DFT results

With r2SCAN + T-matrix and Boltzmann transport, we obtain for the B_Ga defect in corundum-type gallium sesquioxide (charge state +4, off-center B, free-carrier scattering neglected, defect concentration 1×10²⁰ cm⁻³) (remark: this method missed its lab check on dopants that give free carriers; rough, as an atom is too loosely held to be harmonic) an average phonon-defect scattering rate at 1.5 THz due to the mass difference only of 0.16 ns⁻¹, an average phonon-defect scattering rate at 2 THz due to the mass difference only of 0.49 ns⁻¹, an average phonon-defect scattering rate at 3 THz due to the mass difference only of 2.5 ns⁻¹, an average phonon-defect scattering rate at 4 THz due to the mass difference only of 11 ns⁻¹, an average phonon-defect scattering rate at 6 THz due to the mass difference only of 50 ns⁻¹ and an average phonon-defect scattering rate at 8 THz due to the mass difference only of 61 ns⁻¹.